Compound & Case & Functional & Remark & (+/-) charge transition level below the CBM [eV] & (+/-) charge transition level above the VBM [eV] \\
\hline
nitrogen substituting for oxygen in amorphous InGaZnO4 generated with a cooling rate of 270 K/ps & on a fourfold-coordinated O site with Zn (1.87, 1.98 Å) and In (2.08, 2.22 Å) neighbors in the defect-free host & DD-PBE0 & a learned potential made the glass; not checked against measurements, and a related check on crystals missed; one site in one model; includes a lasting rearrangement of the glass & 1.14 & 2.15 \\